First-principles data

stannite CZGeSe (space group I-42m), Ru dopant on a Cu site (RuCu), sublattice concentration 1/8 by PBEsol+DMFT -> largest persistent d-electron local moment in the paramagnet 2.229 μB, highest instantaneous on-site magnetic moment of the d electrons 2.440 μB
zinc tin trioxide (space group R-3c) by DD-r2SCANH -> threshold energy for strong absorption (10 per micrometer) 4.945 eV, reflectance (589 nm) 9.627 %, real refractive index (589 nm) 1.900, imaginary part of the refractive index at 589 nm 0.000, real refractive index (193 nm) 2.070, imaginary part of the refractive index at 193 nm 0.305
Cu4Ag3 (space group P1), neutral Ag on the Cu site (AgCu) (next to 6 Ag and 5 Cu), calculated in a cell of 35 atoms by r²SCAN -> avg. 1NN radial relaxation around the defect (+ outward, − inward) 0.061 Å, greatest distance moved by any host atom 0.101 Å
Cr4Fe5 (space group I4/mmm), V substituting for Cr, 1 in 12 by SOGGA11 -> density of states N(E) averaged over approximately EF ± 0.4 eV 1.098 states/eV per atom, spin polarisation near the Fermi level 14.94 %, highest spin magnetic moment among all atomic sites 2.163 μB
ZnRh3Sr2 (space group R-3m), neutral Rh-site vacancy (VRh), calculated in a cell of 24 atoms by optB88-vdW -> density of states N(E) averaged over approximately EF ± 0.4 eV 0.814 states/eV per atom
CdZn3Sn2O8 (space group R-3m), neutral Li interstitial, 28-atom cell, from the pure elements by HSE (remark: doubtful: it includes the strain energy of another functional's geometry) -> defect formation energy -0.1 eV
Zn4AuZr (space group P6/mmm) by BEEF-vdW -> density of states N(E) averaged over approximately EF ± 0.4 eV 0.413 states/eV per atom
Ni5SiSe2 (space group I4/mmm), sheet, 1 layer by LDA (remark: doubtful: it includes the strain energy of another functional's geometry) -> formation energy per atom -0.4 eV atom⁻¹
ZrTiCrN3 (space group I4mm) by LDA -> density of states N(E) averaged over approximately EF ± 0.4 eV 0.399 states/eV per atom, spin polarisation near the Fermi level -1.19 %, highest spin magnetic moment among all atomic sites 2.320 μB
magnesium manganese(III) oxide (space group Fddd), Pt dopant on a Mn site (PtMn), sublattice concentration 1/8 by r²SCAN -> calculated largest spacing between adjacent energy levels near the Fermi level 1.072 eV, calculated energy gap between occupied and unoccupied states 1.072 eV
FeZr3N(110) slab (space group Cmcm), t_film = 12.5 Å by PET-OMat-S (machine-learned potential) -> surface energy per unit area 1.7 J/m²
NbMoVS6 (space group Cm), 2D sheet, 1 layer thick by r2SCAN+D3(BJ) -> ionization potential (IP) 6.0 eV
Ga6Ni6Hf (space group C2/m) by r²SCAN -> lattice parameter a 9.453 Å, unit cell dimension b 8.475 Å, c-axis lattice parameter 4.926 Å
CrBr2 (space group P42/mnm), (001) surface, 7.5 Å film by vdW-DF2 (remark: doubtful: it includes the strain energy of another functional's geometry) -> surface energy per unit area 0.5 J/m²
AlInPSb (space group P3m1) by GGA-PBEsol (remark: without LO-TO splitting) -> highest optical phonon frequency at Γ 404 1/cm
BaCa3Sb2O (space group I4mm) by rSCAN -> cell volume per atom 29 Å³ per atom
PdSrSb (space group P63/mmc), neutral B interstitial (B_i), calculated in a cell of 24 atoms by AM05 (remark: doubtful) -> density of states N(E) averaged over approximately EF ± 0.4 eV 0.350 states/eV per atom
Mg3Zn5S8 (space group P3m1), N substituting for S (site 5 of 8), 1 in 24 by r²SCAN (remark: doubtful: the moment doesn't fit the electron count, so bands are partly filled on this k-mesh) -> total spin magnetic moment of the cell 0.521 μB, highest spin magnetic moment among all atomic sites 0.289 μB
GaCuAg (space group P-6m2), In dopant on a Ga site (InGa), sublattice concentration 1/12 by HISS (remark: doubtful) -> density of states N(E) averaged over approximately EF ± 0.4 eV 0.233 states/eV per atom
Nb4AuSiC2 (space group P-6m2), P substituting for C, 1 in 8 by r²SCAN -> substitution energy 0.9 eV
SrAgVTe3 (space group P21/m) by r²SCAN -> magnetic moment 0.3 Bohr magnetons per atom
HgCu2GeS2Te2 (space group Fmm2) by HSE (remark: doubtful: the average over energy may be far from the value at the Fermi level itself, and can even change the other way) -> density of states N(E) averaged over approximately EF ± 0.4 eV 0.026 states/eV per atom
Ga6InP5As2 (space group R3m), neutral P-site vacancy (VP) (site 1 of 5), 42-atom supercell, referenced to the pure elements by HSE (remark: doubtful: it includes the strain energy of another functional's geometry) -> defect formation energy 4.0 eV
AuAg3La4 (space group Pm) by rMS-RPBEl (remark: doubtful: it includes the strain energy of another functional's geometry) -> mixing enthalpy with respect to Pnma LaAu and Pnma LaAg -2.887 meV/atom